Computed values

Within hybrid DFT (HSE06), Zr-site Au (Au_Zr) in zircon-type ZrSiO4 (remark: spin-orbit coupling matters here, and is left out; less sure for a partly filled d or f shell; a charge may not be stable; the carriers may be the host's own; the host's gap may be too narrow) is found to have an ε(+3/+2) − E_v of 0.23 eV, an E_c − ε(+3/+2) of 6.22 eV, an ε(+2/+1) − E_v of 0.64 eV and an E_c − ε(+2/+1) of 5.82 eV.

A substrate-free layer, 4 nm thick, parallel to the (111) plane of cobalt metal (Co) (#225) (20-atomic-layer-thick film) was studied in r2SCAN on rescaled PBEsol geometries (remark: a lower magnetic state may have been missed), where its density of states at the Fermi level equals 0.623 states/(eV atom).

Within hybrid DFT (HSE06), S on O's site next to interstitial F in monoclinic HfO2 (P21/c) (charge 0, spin 1/2, on the O site with 3 Hf at a mean 2.08 Å, about C1 symmetry, nucleus: O with 3 Hf at 2.11 to 2.14 Å and 1 S at 2.24 Å, 2.24 Å from the atom with the most spin) (remark: this charge is never the stable one) is found to have a p contribution to the site's PAW-sphere spin magnetisation of 0.218 electrons.

The reaction Ge-H* + SiH(NMe2)3 → Ge-NMe2* + SiH2(NMe2)2 (ligand's swap with surface hydrogen) on Ge(100)-(2×1)-H with singly H-terminated dimer atoms (1.28 nm² surface cell) was studied in r2SCAN+rVV10 (remark: not checked against measurements), where its energy of adsorption before reaction, with negative values for bound states equals -0.57 eV, its overall reaction energy, from separated reactants to separated products equals 0.62 eV, its reaction energy at the most stable site found, from separated reactants to separated products equals 0.53 eV, its E(adsorbed products) − E(separated reactants), before desorption equals 0.13 eV and its E_des (product) equals 0.49 eV.

Al-site Mo (Mo_Al) in alpha-aluminum(III) oxide (charge 0, spin 3/2, about C3 symmetry, nucleus: O with 3 Al at 1.82 to 1.97 Å and 1 Mo at 2.03 Å, 2.03 Å from the atom with the most spin, mean of 3 alike) was studied in DD-PBE0 on HSE06 geometries, where its isotropic part of the ¹⁷O hyperfine tensor equals -0.46 MHz, its ¹⁷O anisotropic HFCC A_aniso (A∥ = A_iso + 2A_aniso) equals 2.07 MHz, its ¹⁷O NQCC equals 2.19 MHz and its atomic spin population (Voronoi partitioning) equals 0.101 electrons.

Interstitial Pd in MgZn3Se4 (P-43m) (an ordered alloy) was studied in r2SCAN with HSE06 band edges (remark: a lower state may be missing), where its ZPL energy for electron capture by the +1 charge state equals 1.81 eV, its reorganization energy for electron capture by the q = +1 defect equals 0.62 eV and its emission FWHM at room temperature for electron capture in charge state +1 equals 0.43 eV.

Within RPBE//rev-vdW-DF2, the reaction SiH2Cl2* → SiH2Cl* + Cl* on Si-terminated C54-TiSi2(111) precovered with 10.3 CH3 per nm² (1.36 nm² cell) (remark: the layer has a lower arrangement that the search missed; the surface itself rearranges; the layer rearranges into a lower form than its reference; may include a further rebuilding of the surface; the barrier may be too low, as DFT didn't follow the whole path) is found to have an E_TS relative to the gas-phase reactant of 3.18 eV.

Within rev-vdW-DF2, the CHOH adsorbate on Ru(0001) precovered with acetylacetonate (acac) at an areal density of 2.5 nm⁻² (1.59 nm² cell, acac: acetylacetonate) (remark: this method missed its lab check on clean surfaces) is found to have a ΔE_f (vs. CH4(g), H2O(g), H2(g)) of 1.21 eV.

Within RPBE, nickel monoaluminide (NiAl) (#221) (under [210] uniaxial tensile stress) (remark: the same calculation in r2SCAN missed its lab check; in r2SCAN an instability sets in before the peak) is found to have an ideal tensile strength (first maximum of the true stress) of 20.6 GPa.

Within ωB97M-V/SMD//B3LYP-D4, the transition state in the aqueous cleavage of the Si-H bond of SiH-H on an edge of a ten-atom cage cut from silicon and capped with H, as on a (100) face (a cluster model of silicon) by HF with H3O⁺ (3 further explicit waters, etchant at 1 mol/L, its parts already together, direct path with no adduct; at this point: Si-F forms, Si-H breaks and 3 H transfers) is found to have a Wiberg bond index of the Si–H bond to the leaving group of 0.45, a central Si atomic charge (IAO) of 0.54 e, an IAO charge on the leaving H of -0.26 e and a Si-F WBO (bond being formed) of 0.34.

interstitial hydrogen close to the interface of SiO2 with the (1-100) face of 4H-SiC (5.6 Å from interface 2 in a-SiO2, bonded to 1 O for q = +1 and to 1 O for q = -1) was studied in DFT (r2SCAN) (remark: one site in one model; shallow levels aren't counted; includes a wider rearrangement of the stack; its rebonding leaves an atom further out short of a bond; involves a charge that breaks a bond of the interface's own; the H stays a proton, with its electrons on the stack's own atoms; its depth differs with its charge), where its favored charge state with the Fermi energy at the 4H-SiC VBM equals 1 e and its stable defect charge in the n-type limit (E_F = E_CBM) of 4H-SiC equals -1 e.

Within transition-state theory on HSE06-D3(BJ)//r2SCAN+rVV10 with a ωB97M-V cluster correction, the etch step (*O)2SiF2 + H(g) → (*O)SiHF2 + *O• (H• breaking the Si-O back bond, from the Si side; once the site has reacted with 1 HF) on OH-terminated amorphous SiO2 (4.1 OH nm⁻²) (site starting with two Si–F bonds (1.57, 1.58 Å) and two Si–O bonds (1.60, 1.61 Å) on one Si, rupture of the 1.61 Å bond, 1.45 nm² per cell) (remark: r2SCAN+rVV10 missed its lab check on barriers; a lower path may exist; one patch of a glass that a learned potential made; one site of one small amorphous model; semilocal DFT tends to lower or remove radicals' barriers; the saddle may be that of another motion; the surface is metastable, as it has a lower form) is found to have a log10(r/s⁻¹) for barrier crossing per vacant site from the gas at 1 Torr and 25 °C of -44.6, a log10(r/s⁻¹) for barrier crossing per vacant site from the gas at 1 Torr and 250 °C of -23.3 and a log10(r/s⁻¹) for barrier crossing per vacant site from the gas at 1 Torr and 600 °C of -12.0.

An O atom (bonded to 1 In, 1 Ga and 1 Zn; 2.64 Å from the defect) at interstitial H (charge -1; as a hydroxyl; nearest metals In at 2.5 Å, Zn at 2.6 Å, In at 2.7 Å, In at 2.7 Å and Zn at 2.8 Å) in a-In–Ga–Zn–O with cation ratio In:Ga:Zn = 1:2:1 was studied in HSE06 on r2SCAN geometries (remark: such values missed their lab check; a learned potential made the glass; it may ionize in a larger cell; metals trap two of the electrons, and in HSE06 such forms are almost never as stable as charge +1; includes a lasting rearrangement of the glass), where its nuclear quadrupole coupling constant C_Q of ¹⁷O equals 4.96 MHz.

Substitutional Bi paired with interstitial Si (Bi_Si–Si_i) in diamond cubic elemental silicon (spin magnetic moments of 0 and 1 μB in charge states +3 and +2, respectively) was studied in DD-r2SCAN (remark: one charge is never the lowest (negative U); the pair isn't bound at some charges; the carrier changes its orbital on the way; such barriers missed their lab check, and real ones can be far lower), where its Marcus barrier height for electron trapping at the defect with charge +3 equals 0.36 eV, its classical hole capture barrier at charge +2 from the configuration coordinate diagram equals 0.01 eV and its activation barrier for capture of a hole at charge +2, Marcus model equals 0.00 eV.

HCOOH on GaN(0001) where each top Ga atom carries either NH2 (three in four) or NH3 (one in four) (undissociated, 0.95 molecules/nm²) was studied in rev-vdW-DF2//r2SCAN+rVV10 (remark: not checked against measurements; the slab has an unscreened polarization field; at best metastable, as a reacted form is lower in r2SCAN+rVV10), where its adsorption energy (negative if bound) equals -0.55 eV.

Within a mean-field microkinetic model on r2SCAN+rVV10//rev-vdW-DF2 (worse than guessing on published processes), thermal ALD of CoSi on Co/Si-terminated CoSi(100) from CoCp2, then Si2Cl6, then H2 (doses: 10 Pa for 2 s then 100 Pa for 10 s then 100 Pa for 10 s, with 5 s purges) (remark: this model missed its lab check; growth from the precursor alone may be false; the model has no sink for the precursor's carbon, so any that stays limits growth; some by-products' volatility is assumed; the slab's lower magnetic state isn't used) is found to have an ALD window lower temperature limit, 50–400 °C scan of 400 °C.

an O vacancy near the interface of amorphous SiO2 on monolayer MoS2 (2.5 Å into the amorphous SiO2 from interface 1, total charge 0, reaction: Si-Si + NH3 → Si-NH2 + H-Si) was studied in HSE06+D3(BJ) + transition-state theory with a kT/h prefactor (remark: one path at one site in one model; not checked against measurements), where its decadic logarithm of the forward rate constant in 1/s, corrected for zero-point energy, at 125 °C equals -4.5, its decadic logarithm of the forward rate constant in 1/s, corrected for zero-point energy, at 400 °C equals 2.8, its zero-point-corrected log10 of the reverse reaction rate in s⁻¹ at 125 °C equals -22.5 and its zero-point-corrected log10 of the reverse reaction rate in s⁻¹ at 400 °C equals -7.8.

Within HSE06-D3(BJ)//r2SCAN+rVV10, a neutral Te atom on Ge's site in clean Ge(111)-(2×2) adatom reconstruction (1.66 nm² surface cell) (remark: r2SCAN+rVV10 missed its lab check; includes a rearrangement of the surface) is found to have a segregation energy from layer 6 to the adatom position, negative if favored of -2.36 eV, a ΔE_seg(6→1, adatom-capped site), negative = favourable of -2.03 eV, an E_seg, 6th atomic layer → surface-layer 3-fold site, negative if favorable of -2.03 eV, a 6th-to-2nd-layer segregation energy, negative when segregation is favoured of -1.35 eV and a total-energy difference E_3rd layer − E_6th layer of -0.76 eV.

Within LAK on r2SCAN geometries, a Ga atom (bonded to 4 O; 3.12 Å from the defect) at an O vacancy (charge 0; the missing O was bonded to 2 Ga and 1 Zn; nearest metals Zn at 1.6 Å, Ga at 1.7 Å, Ga at 2.4 Å, Ga at 3.1 Å and Ga at 3.2 Å) in amorphous Ga-Zn oxide (Ga:Zn = 2:1) (remark: such values missed their lab check; a learned potential made the glass) is found to have a nuclear quadrupole coupling constant C_Q of ⁷¹Ga of 17.5 MHz.

Within rev-vdW-DF2, the surface reaction CH3CH2I(ad) → CH3CHI(ad) + H(ad) on ethylbenzene-modified Mo(110) (1.7 molecules nm⁻²) (1.75 nm² cell, PhEt: ethylbenzene) (remark: not checked against measurements; an adsorbed state may be short-lived; the search may have missed a lower arrangement of the layer) is found to have a reaction energy at infinite separation of the adsorbed species of 1.79 eV.

Within G0W0@ωB97X-D3(BJ)//ωB97X-D3(BJ), gaseous BO(OH) (name: hydroxooxoboron) (remark: not checked against measurements) is found to have an E_B of occupied level 6 (numbered from the HOMO, degenerate levels grouped) of 21.1 eV, an E_B of occupied level 7 (numbered from the HOMO, degenerate levels grouped) of 30.4 eV and an E_B of occupied level 8 (numbered from the HOMO, degenerate levels grouped) of 34.2 eV.

SiCl4* → SiCl3* + Cl* on NiSi2(111), Si-terminated, 1.7 PF3 nm⁻² precoverage (surface cell area 1.15 nm²) was studied in harmonic transition-state theory on optB88-vdW//rev-vdW-DF2 (remark: the same calculation in rev-vdW-DF2 missed its lab check on clean surfaces' barriers; any barrier to entering the layer is left out; only an estimate, as no saddle converged; may be too fast, as any rise to the separated fragments isn't counted), where its log10(s_r) at 300 °C, with s_r the reactive sticking coefficient without blocking by the layer equals -2.3.

Mg-site Zn (Zn_Mg) in Mg3CdTe4 (#215) (atomically ordered alloy, each species in equilibrium with its pure elemental phase) was studied in rev-vdW-DF2 with HSE06 band edges (remark: not checked against measurements), where its defect formation energy with E_F halfway between the VBM and CBM equals 0.95 eV and its lowest-formation-energy charge state at midgap equals 0.00 e.

A H interstitial paired with a H interstitial (H_i–H_i) in α-tin(II) oxide (#129) (charge +2, C1 symmetry, local vibrational mode: the 2nd highest of 6, mainly a stretch of O-H) was studied in RPBE at r2SCAN's lattice (remark: the structure may be metastable in r2SCAN), where its harmonic vibrational frequency equals 3224 cm⁻¹.

an intermediate complex in the gas-phase oxidative addition reaction of Ni(CO)3 with PH3 yielding NiH(PH2)(CO)3 (2S+1 = 1, both reactant-side and product-side bonds present) was studied in ωB97X-D3(BJ), where its P–H distance (bond broken in the reaction) equals 1.48 Å, its Mayer bond order of the P–H bond broken in the reaction equals 0.77, its Ni–P distance (bond formed in the reaction) equals 2.50 Å, its Mayer bond order of the new Ni–P bond made by the reaction equals 0.38, its Ni–H distance (bond formed in the reaction) equals 1.75 Å and its Mayer bond order of the new Ni–H bond made by the reaction equals 0.21.

Within harmonic transition-state theory on optB88-vdW//rev-vdW-DF2, the reaction Ir(EtCp)(CO)2* → Ir(cyclo[C(CHCH3)CHCHCHCH])(CO)2* + H* on Ir(111) precovered with 5.6 NH per nm² (1.61 nm² cell) (remark: the same calculation in rev-vdW-DF2 missed its lab check on clean surfaces' barriers; the layer rearranges into a higher form than its reference, and a lower one may exist; an adsorbate's ring lies on the surface, and has nearly left its metal; the layer has a lower arrangement that the search missed; the search may have missed a lower arrangement of the layer; may be too fast, as any rise to the separated fragments isn't counted) is found to have a log10 of the forward rate constant in s⁻¹ at 200 °C of 6.8, a log10 of the forward rate constant in s⁻¹ at 300 °C of 7.8 and a log10 of the forward rate constant in s⁻¹ at 400 °C of 8.6.

N2O adsorbed on the (111) surface of rhodium precovered with 1.3 hfac per nm² (1.57 nm² cell, hfac: hexafluoroacetylacetonate) was studied in rev-vdW-DF2 (remark: this method missed its lab check on clean surfaces; the clean surface's cell may differ in width), where its ΔE_ads relative to the clean surface (positive = weaker adsorption) equals 0.11 eV.

Within DFT (r2SCAN), C on O's site next to Ta on Hf's site in HfZrO4 (Pc) (polar orthorhombic phase, Hf and Zr in alternate (001) planes, charge -3, on the O site with 2 Hf at 2.13 to 2.25 Å and 2 Zr at 2.13 to 2.26 Å, atom: Ta with 1 C at 1.98 Å and 5 O at 2.11 to 2.27 Å, part of the defect) is found to have a Ta Bader charge q (ground state) of 2.05 e.

subsurface S_i in Pd(111) (1.7 S/nm², most stable site at a depth of 2.15–4.3 Å) was studied in rev-vdW-DF2, where its greatest distance moved by a host atom equals 0.39 Å and its deformation energy E_def of the host lattice equals 1.49 eV.

Within r2SCAN+rVV10, the reaction Si-O + HBr → Si-Br + H-O of one molecule with one Si-O bond in amorphous silicon oxycarbide with 9% C and no H (modelled as Si42C10O64) (at one 1.68 Å bond picked for a low transition state, with the attacked Si bonded to 3 O and 1 C, and the leaving O to 2 Si at an angle of 125° to the bond, at the transition state) (remark: the glass is a bond-switching model) is found to have a net atomic charge on the attacked Si (Bader) of 3.06 e, a partial charge (Bader) on the leaving O of -1.54 e, a Bader charge on the Br atom of the molecule of -0.61 e and a QTAIM charge of the transferred H atom of 0.58 e.

An O atom (bonded to C, and to Ga of the surface) of intact adsorbed HCOOH on bare In0.5Ga0.5As (110) substrate (θ = 0.69 nm⁻²) was studied in r2SCAN ΔSCF on r2SCAN+rVV10 geometries (remark: not checked against measurements; the alloy is an ordered stand-in; less sure, as electrons probably drifted into a level that the hole pulls down), where its chemical shift ΔE_b of the oxygen 1s binding energy relative to oxygen bonded to carbon in HCOOH vapour equals -1.07 eV and its final-state effect on the O 1s core-electron binding energy shift from O bonded to C in gaseous HCOOH equals -2.81 eV.

A Ga interstitial (Ga_i) in B3 aluminium arsenide (in the lowest-lying minimum on its diffusion path) was studied in DFT-PBEsol (remark: not checked against measurements), where its isotropic elastic dipole in charge state +1 with the Fermi level at the VBM (positive for lattice expansion) equals 6.6 eV.